Computed values

Task: estimate the r2SCAN+rVV10 result for ZnEt2 adsorbed on bare Cu2O(111) (coverage 0.81 per nm², intact) (remark: at best metastable, as a reacted form is lower in r2SCAN+rVV10).
Answer: total Bader charge summed over the adsorbate atoms, net of nuclear charge 0.15 e and E_vac(after adsorption) − E_vac(before adsorption) -0.40 eV

Q: What does PBEsol give for anatase-type TiO2 with Ce occupying 3 of the Ti sites in 8 formula units (one quasi-random cell, stress-free, space group P1, the ideal anatase cell's axes a ≤ b) (remark: not checked against measurements; the anatase cell is probably only metastable; the anatase cell is partly reconstructed; functionals give different forms of the anatase cell; functionals disagree on how polar it is; includes local shifts around the defects)?
A: The mean polar displacement Δ_Ti along a is 0.057 Å, the average polar displacement of Ti along b is 0.073 Å, the mean polar off-centring of titanium along the c axis is 0.006 Å and the ionic polarisation using formal charges is 7.1 μC/cm².

Q: What does r2SCAN+rVV10 on rescaled rev-vdW-DF2 geometries give for one magnesium atom incorporated on the cobalt sublattice of CoAl at 2.1 Å below the Al/Co-terminated (110) face (remark: the same calculation in rev-vdW-DF2 missed its lab check on pure metals; the slab may have a lower magnetic state)?
A: The substitution energy of Mg for Co relative to solid Mg and ferromagnetic bulk Co is 1.64 eV and the E_seg (vs. equivalent site 4.1 Å deep, negative when this site is preferred) is -0.90 eV.

Q: What does PBEsol give for migration of the carbon interstitial in Pt (path: the lowest for long-range travel) (remark: this method missed its lab check)?
A: The diffusion barrier at -1.5% volume change under isotropic (hydrostatic) strain is 1.082 eV, the diffusion barrier at +1.5% volume change under isotropic (hydrostatic) strain is 1.079 eV, the diffusion barrier with -2% equibiaxial strain applied in the (111) plane (most favourable orientation) is 0.925 eV, the diffusion barrier with +2% equibiaxial strain applied in the (111) plane (most favourable orientation) is 0.799 eV, the diffusion barrier for the most favourable orientation under uniaxial [100] loading, strain -1% is 1.041 eV and the diffusion barrier for the most favourable orientation under uniaxial [100] loading, strain +1% is 1.065 eV.

Q: What does rev-vdW-DF2 give for the reaction Co(CH3C(O)CHC(CH2)O)* → Co* + CH3C(O)CHC(CH2)O* on Co/Si-terminated CoSi(100) (remark: this method missed its lab check; DFT didn't follow the whole path)?
A: The reaction barrier measured from the adsorbed reactant is 1.26 eV.

Q: What does DD-r2SCAN give for a manganese substitutional on titanium in anatase (TiO2) (in its lowest form at each charge) (remark: the supercell may bias an open shell's anisotropy; not checked against measurements)?
A: The algebraically smallest eigenvalue of Pij, the elastic dipole tensor, in the -2 charge state with EF at the valence-band edge (positive if the crystal expands) is 6.4 eV, the middle principal elastic dipole moment at charge -2, Fermi level at VBM (sign convention: positive expands the crystal) is 13.3 eV and the maximum eigenvalue of the elastic dipole tensor Pij for q = -2 and EF = E_VBM (positive = expansive) is 13.3 eV.

Q: What does ωB97M-V/SMD//B3LYP-D4 give for aqueous SiH2-Si on an edge of a ten-atom cage cut from silicon and capped with H, as on a (100) face (before any attack on the bond shown by the dash)?
A: The WBI(Si–Si_leaving) is 0.99, the charge of the central Si in Knizia's intrinsic atomic orbital scheme is 0.24 e, the IAO partial charge of the leaving silicon atom is 0.03 e, the ε_HOMO is -9.508 eV and the LUMO energy (may be a diffuse state) is 0.382 eV.

Q: What does scalar-relativistic MP2 give for a pair of neutral Pt and Pb atoms in vacuum (lowest electronic state found, classical scattering by the repulsive part of the potential, by centre-of-mass energy) (remark: not checked against measurements)?
A: The diffusion cross section at 100 eV is 6.09 Å² and the diffusion cross section at 300 eV is 4.10 Å².